Computed values

1. diamond cubic elemental silicon [Fd3̄m], In_Si–Niᵢ complex, lowest-energy configuration for each charge state: DD-r²SCAN lowest principal value of the force dipole tensor at defect charge q = 0 (positive when it dilates the crystal) 4.7 eV, intermediate principal elastic dipole component, charge 0 (sign convention: positive = expansive) 12.3 eV, highest principal component of the elastic dipole tensor, P_max (charge state 0, positive for expansion of the host) 14.3 eV
2. rutile germanium(IV) oxide [P4₂/mnm], Ga_Ge–Si_Ge complex, lowest-energy configuration for each charge state: DD-r²SCAN (remark: the supercell may bias an open shell's anisotropy; not checked against measurements) lowest principal value of the force dipole tensor at defect charge q = 0 (positive when it dilates the crystal) -3.6 eV, intermediate principal elastic dipole component, charge 0 (sign convention: positive = expansive) -1.7 eV, highest principal component of the elastic dipole tensor, P_max (charge state 0, positive for expansion of the host) 2.6 eV
3. 4H-SiC [P63mc], Si on C's site next to vanadium (V, which isn't a vacancy) on Si's site, in its lowest form at each charge: HSE (remark: not checked against measurements) lowest eigenvalue of the elastic dipole tensor in charge state +1, with the Fermi level at the VBM (positive for lattice expansion) 7.2 eV, intermediate principal value of the elastic dipole tensor (positive = expansive) for charge state +1, Fermi level at the VBM 28.5 eV, P_1 in the +1 charge state for E_F = E_v (elastic dipole principal values ordered P_1 ≥ P_2 ≥ P_3, positive for dilatation of the crystal) 28.5 eV
4. hexagonal gallium mononitride, As_N–Zn_Ga complex, lowest-energy configuration for each charge state: HSE (remark: the spin is unsure; not checked against measurements) lowest eigenvalue of the elastic dipole tensor in charge state +1, with the Fermi level at the VBM (positive for lattice expansion) 12.7 eV, intermediate principal value of the elastic dipole tensor (positive = expansive) for charge state +1, Fermi level at the VBM 24.5 eV, P_1 in the +1 charge state for E_F = E_v (elastic dipole principal values ordered P_1 ≥ P_2 ≥ P_3, positive for dilatation of the crystal) 24.8 eV
5. β-gallium sesquioxide [C2/m], Hf_Ga–Li_Ga complex, lowest-energy configuration for each charge state: DD-r²SCAN (remark: the supercell may bias an open shell's anisotropy; not checked against measurements) lowest principal value of the force dipole tensor at defect charge q = 0 (positive when it dilates the crystal) 11.0 eV, intermediate principal elastic dipole component, charge 0 (sign convention: positive = expansive) 13.2 eV, highest principal component of the elastic dipole tensor, P_max (charge state 0, positive for expansion of the host) 15.5 eV
6. HfZrO4 [Pc], Al on Zr's site next to Ta on Hf's site, an ordered alloy, in its lowest form at each charge: HSE (remark: the supercell may bias an open shell's anisotropy; not checked against measurements) lowest eigenvalue of the elastic dipole tensor in charge state -1, with the Fermi level at the VBM (positive for lattice expansion) -13.4 eV, intermediate principal value of the elastic dipole tensor (positive = expansive) for charge state -1, Fermi level at the VBM -6.8 eV, P_1 in the -1 charge state for E_F = E_v (elastic dipole principal values ordered P_1 ≥ P_2 ≥ P_3, positive for dilatation of the crystal) -0.6 eV
7. zinc-blende ZnS [F-43m], Sc on Zn's site, in its lowest form at each charge: DD-r²SCAN (remark: not checked against measurements) lowest principal value of the force dipole tensor at defect charge q = 0 (positive when it dilates the crystal) 5.7 eV, intermediate principal elastic dipole component, charge 0 (sign convention: positive = expansive) 5.7 eV, highest principal component of the elastic dipole tensor, P_max (charge state 0, positive for expansion of the host) 7.0 eV
8. zinc-blende GaAs [F-43m], interstitial N, in the lowest form on its migration path: HSE (remark: the same calculation in r2SCAN missed its lab check) lowest eigenvalue of the elastic dipole tensor in charge state -1, with the Fermi level at the VBM (positive for lattice expansion) -1.1 eV, intermediate principal value of the elastic dipole tensor (positive = expansive) for charge state -1, Fermi level at the VBM 4.1 eV, P_1 in the -1 charge state for E_F = E_v (elastic dipole principal values ordered P_1 ≥ P_2 ≥ P_3, positive for dilatation of the crystal) 11.3 eV
9. m-zirconium(IV) oxide, Ca_Zr–Nb_Zr complex, lowest-energy configuration for each charge state: HSE (remark: the supercell may bias an open shell's anisotropy; not checked against measurements) lowest eigenvalue of the elastic dipole tensor in charge state -2, with the Fermi level at the VBM (positive for lattice expansion) 0.5 eV, intermediate principal value of the elastic dipole tensor (positive = expansive) for charge state -2, Fermi level at the VBM 6.2 eV, P_1 in the -2 charge state for E_F = E_v (elastic dipole principal values ordered P_1 ≥ P_2 ≥ P_3, positive for dilatation of the crystal) 13.0 eV
10. alpha-aluminum(III) oxide, Ca_Al–Mg_Al complex, lowest-energy configuration for each charge state: r²SCAN (remark: not checked against measurements) lowest principal value of the force dipole tensor at defect charge q = 0 (positive when it dilates the crystal) 23.5 eV, intermediate principal elastic dipole component, charge 0 (sign convention: positive = expansive) 26.8 eV, highest principal component of the elastic dipole tensor, P_max (charge state 0, positive for expansion of the host) 35.9 eV
11. rhombohedral perovskite lanthanum aluminium oxide, N_O–V_O complex, lowest-energy configuration for each charge state: DD-r²SCAN (remark: rough, as the host's stress is far from linear; the supercell may bias an open shell's anisotropy; not checked against measurements) lowest principal value of the force dipole tensor at defect charge q = 0 (positive when it dilates the crystal) -2.4 eV, intermediate principal elastic dipole component, charge 0 (sign convention: positive = expansive) 2.9 eV, highest principal component of the elastic dipole tensor, P_max (charge state 0, positive for expansion of the host) 5.1 eV
12. alpha-quartz silicon(IV) oxide [P3₂21], Hf_Si–N_O complex, lowest-energy configuration for each charge state: DD-r²SCAN (remark: the pair may not be bound; the supercell may bias an open shell's anisotropy; not checked against measurements) lowest principal value of the force dipole tensor at defect charge q = 0 (positive when it dilates the crystal) 0.4 eV, intermediate principal elastic dipole component, charge 0 (sign convention: positive = expansive) 4.9 eV, highest principal component of the elastic dipole tensor, P_max (charge state 0, positive for expansion of the host) 11.8 eV
13. cubic yttrium sesquioxide, Hf_Y–V_O complex, lowest-energy configuration for each charge state: DD-r²SCAN (remark: a doubtful electronic state; not checked against measurements) lowest eigenvalue of the elastic dipole tensor in charge state -1, with the Fermi level at the VBM (positive for lattice expansion) -3.8 eV, intermediate principal value of the elastic dipole tensor (positive = expansive) for charge state -1, Fermi level at the VBM 0.5 eV, P_1 in the -1 charge state for E_F = E_v (elastic dipole principal values ordered P_1 ≥ P_2 ≥ P_3, positive for dilatation of the crystal) 2.7 eV
14. beta-trisilicon tetranitride [P6₃/m], Mg_Si–Hᵢ complex, lowest-energy configuration for each charge state: r²SCAN (remark: the supercell may bias an open shell's anisotropy; not checked against measurements) lowest principal value of the force dipole tensor at defect charge q = 0 (positive when it dilates the crystal) 12.8 eV, intermediate principal elastic dipole component, charge 0 (sign convention: positive = expansive) 15.0 eV, highest principal component of the elastic dipole tensor, P_max (charge state 0, positive for expansion of the host) 23.1 eV
15. carbon (C) [Fd3̄m], Zr_C defect, lowest-energy configuration for each charge state: r²SCAN lowest eigenvalue of the elastic dipole tensor in charge state -1, with the Fermi level at the VBM (positive for lattice expansion) 44.0 eV, intermediate principal value of the elastic dipole tensor (positive = expansive) for charge state -1, Fermi level at the VBM 44.0 eV, P_1 in the -1 charge state for E_F = E_v (elastic dipole principal values ordered P_1 ≥ P_2 ≥ P_3, positive for dilatation of the crystal) 54.3 eV
16. monoclinic HfO2 [P21/c], In on Hf's site next to a vacancy of O, in its lowest form at each charge: DD-r²SCAN (remark: not checked against measurements) lowest eigenvalue of the elastic dipole tensor in charge state -1, with the Fermi level at the VBM (positive for lattice expansion) -0.3 eV, intermediate principal value of the elastic dipole tensor (positive = expansive) for charge state -1, Fermi level at the VBM 1.3 eV, P_1 in the -1 charge state for E_F = E_v (elastic dipole principal values ordered P_1 ≥ P_2 ≥ P_3, positive for dilatation of the crystal) 2.9 eV
17. rutile tin(IV) oxide [P4₂/mnm], Zn_Sn–V_O complex, lowest-energy configuration for each charge state: DD-r²SCAN (remark: not checked against measurements) lowest eigenvalue of the elastic dipole tensor in charge state +2, with the Fermi level at the VBM (positive for lattice expansion) -8.5 eV, intermediate principal value of the elastic dipole tensor (positive = expansive) for charge state +2, Fermi level at the VBM 10.0 eV, P_1 in the +2 charge state for E_F = E_v (elastic dipole principal values ordered P_1 ≥ P_2 ≥ P_3, positive for dilatation of the crystal) 10.9 eV
18. boron nitride (BN) [F4̄3m], O_N–V_N complex, at the lowest point of the migration energy curve: GGA-PBEsol (remark: the pair may not be bound; a rival form or path lies close; not checked against measurements) lowest eigenvalue of the elastic dipole tensor in charge state +2, with the Fermi level at the VBM (positive for lattice expansion) -0.7 eV, intermediate principal value of the elastic dipole tensor (positive = expansive) for charge state +2, Fermi level at the VBM -0.2 eV, P_1 in the +2 charge state for E_F = E_v (elastic dipole principal values ordered P_1 ≥ P_2 ≥ P_3, positive for dilatation of the crystal) 0.7 eV
19. sinoite (disilicon dinitride oxide), B_Si–V_O complex, lowest-energy configuration for each charge state: DD-r²SCAN (remark: the supercell may bias an open shell's anisotropy; not checked against measurements) lowest principal value of the force dipole tensor at defect charge q = 0 (positive when it dilates the crystal) -6.8 eV, intermediate principal elastic dipole component, charge 0 (sign convention: positive = expansive) -4.0 eV, highest principal component of the elastic dipole tensor, P_max (charge state 0, positive for expansion of the host) 0.4 eV
20. fluorite calcium difluoride, Zn_Ca–V_Ca complex, at the lowest point of the migration energy curve: HSE (remark: a rival form or path lies close; not checked against measurements) lowest eigenvalue of the elastic dipole tensor in charge state -2, with the Fermi level at the VBM (positive for lattice expansion) 5.3 eV, intermediate principal value of the elastic dipole tensor (positive = expansive) for charge state -2, Fermi level at the VBM 7.1 eV, P_1 in the -2 charge state for E_F = E_v (elastic dipole principal values ordered P_1 ≥ P_2 ≥ P_3, positive for dilatation of the crystal) 8.2 eV
21. wurtzite AlN [P63mc], Be on Al's site next to Ge on Al's site, in its lowest form at each charge: HSE (remark: the pair may not be bound; not checked against measurements) lowest eigenvalue of the elastic dipole tensor in charge state -2, with the Fermi level at the VBM (positive for lattice expansion) 2.9 eV, intermediate principal value of the elastic dipole tensor (positive = expansive) for charge state -2, Fermi level at the VBM 9.7 eV, P_1 in the -2 charge state for E_F = E_v (elastic dipole principal values ordered P_1 ≥ P_2 ≥ P_3, positive for dilatation of the crystal) 9.9 eV
22. cubic BAs [F-43m], interstitial Sb, in the lowest form on its migration path: HSE (remark: not checked against measurements) lowest eigenvalue of the elastic dipole tensor in charge state +1, with the Fermi level at the VBM (positive for lattice expansion) 25.4 eV, intermediate principal value of the elastic dipole tensor (positive = expansive) for charge state +1, Fermi level at the VBM 30.9 eV, P_1 in the +1 charge state for E_F = E_v (elastic dipole principal values ordered P_1 ≥ P_2 ≥ P_3, positive for dilatation of the crystal) 49.8 eV
23. alpha-Ti [P63/mmc], Pd on Ti's site next to a vacancy of Ti, in the lowest form on its migration path: GGA-PBEsol (remark: a rival form or path lies close; this method missed its lab check) P_min, lowest principal value of the elastic dipole tensor P_ij (P > 0 for expansion) -10.5 eV, P_2, elastic dipole tensor eigenvalue with P_1 ≤ P_2 ≤ P_3 (positive for expansion) -8.6 eV, largest eigenvalue of the defect force-dipole tensor (positive when the defect expands the lattice) -5.2 eV
24. columbium (Nb) [Im3̄m], vanadium at a substitutional site paired with a lattice vacancy, at the lowest point of the migration energy curve: r²SCAN (remark: the same calculation in PBEsol missed its lab check) P_min, lowest principal value of the elastic dipole tensor P_ij (P > 0 for expansion) -13.0 eV, P_2, elastic dipole tensor eigenvalue with P_1 ≤ P_2 ≤ P_3 (positive for expansion) -13.0 eV, largest eigenvalue of the defect force-dipole tensor (positive when the defect expands the lattice) -11.5 eV
25. α-germanium, Re_Ge defect, lowest-energy configuration for each charge state: HSE lowest principal value of the force dipole tensor at defect charge q = 0 (positive when it dilates the crystal) -0.3 eV, intermediate principal elastic dipole component, charge 0 (sign convention: positive = expansive) -0.3 eV, highest principal component of the elastic dipole tensor, P_max (charge state 0, positive for expansion of the host) 0.7 eV
26. rock-salt magnesium monoxide, S_O–V_O complex, at the lowest point of the migration energy curve: GGA-PBEsol (remark: a rival form or path lies close; not checked against measurements) lowest principal value of the force dipole tensor at defect charge q = 0 (positive when it dilates the crystal) 17.7 eV, intermediate principal elastic dipole component, charge 0 (sign convention: positive = expansive) 18.7 eV, highest principal component of the elastic dipole tensor, P_max (charge state 0, positive for expansion of the host) 19.3 eV
27. hexagonal lanthanum sesquioxide [P3̄m1], Y_La–Oᵢ complex, lowest-energy configuration for each charge state: HSE (remark: not checked against measurements) lowest eigenvalue of the elastic dipole tensor in charge state +2, with the Fermi level at the VBM (positive for lattice expansion) 10.9 eV, intermediate principal value of the elastic dipole tensor (positive = expansive) for charge state +2, Fermi level at the VBM 12.0 eV, P_1 in the +2 charge state for E_F = E_v (elastic dipole principal values ordered P_1 ≥ P_2 ≥ P_3, positive for dilatation of the crystal) 14.1 eV
28. zinc-blende ZnSe [F4̄3m], V_Se–V_Se complex, lowest-energy configuration for each charge state: DD-r²SCAN (remark: not checked against measurements) lowest principal value of the force dipole tensor at defect charge q = 0 (positive when it dilates the crystal) -12.7 eV, intermediate principal elastic dipole component, charge 0 (sign convention: positive = expansive) -9.5 eV, highest principal component of the elastic dipole tensor, P_max (charge state 0, positive for expansion of the host) -5.9 eV
29. zinc-blende GaP [F-43m], Re on Ga's site, in its lowest form at each charge: HSE (remark: not checked against measurements) lowest eigenvalue of the elastic dipole tensor in charge state -1, with the Fermi level at the VBM (positive for lattice expansion) -2.4 eV, intermediate principal value of the elastic dipole tensor (positive = expansive) for charge state -1, Fermi level at the VBM -2.4 eV, P_1 in the -1 charge state for E_F = E_v (elastic dipole principal values ordered P_1 ≥ P_2 ≥ P_3, positive for dilatation of the crystal) 1.2 eV